First-principles data

## Si dangling bond (backed by three C) with added S near the interface of nitrided SiO2 on the polar faces of 4H-SiC, 0.7 Å into the 4H-SiC from interface 1, the Si face, (0001), of 4H-SiC against nitrided SiO2
r2SCAN results
remark: one site in one model; the site was built around H, so may be tight; a lower structure may be missing; the passivant also bonds to other atoms; not checked against measurements
S binding energy at fixed charge state q = +1 (free-atom reference, positive = bound): 2.44 eV
binding energy relative to an isolated S atom (positive if bound) with the Fermi level at the 4H-SiC valence band maximum: 2.44 eV